Computed values

optB86b-vdW predicts that the (100) surface plane of In2GaAs2Sb (I-4m2, No. 119) (slab thickness = 10.7 Å) has a conduction band minimum below the vacuum level of 4.36 eV.